Computed values

## gaseous Sn(NH2)3⁻, singlet, anion of: triamidotin
ωB97X-D3(BJ) results
Hirshfeld charge of the tin atom: 0.05 e
Hirshfeld partial charge of each amido group: -0.35 e

## amorphous InGaZnO4, O atom (bonded to 3 In; 2.50 Å from the defect) at an O vacancy (charge 0; the missing O was bonded to 3 In and 1 Ga; nearest metals In at 1.7 Å, In at 2.2 Å, Ga at 2.2 Å, In at 2.3 Å and Ga at 3.5 Å)
DFT-r2SCAN results
remark: such values missed their lab check; a learned potential made the glass; it may ionize in a larger cell
oxygen-17 quadrupolar coupling C_Q: 6.10 MHz
electric-field-gradient (EFG) asymmetry η: 0.20

## wurtzite gallium nitride, magnesium–vacancy complex (Mg_Ga–V_Ga), charge -1, spin 3/2, about C1 symmetry, nucleus: N with 2 Ga at 1.89 Å and 1 Mg at 2.01 Å, with the most spin
DFT-HSE06 results
smallest-magnitude principal value of the ¹⁴N hyperfine tensor: -1.49 MHz
principal component of A(¹⁴N) with the second-largest magnitude: -1.54 MHz
principal ¹⁴N hyperfine coupling constant of largest magnitude: 36.1 MHz
core polarisation term of the ¹⁴N isotropic HFCC: -12.8 MHz

## Ti-doped monoclinic Hf0.5Zr0.5O2 (P21/c) with 37.5% of cation sites substituted, stress-free, one quasi-random Ti12Hf10Zr10O64 cell
DFT-HSE06 results
remark: not checked against measurements
shortest edge length of the pseudo-cubic unit cell: 5.028 Å
median of the three pseudocubic lattice parameters: 5.051 Å
maximum pseudocubic lattice parameter: 5.271 Å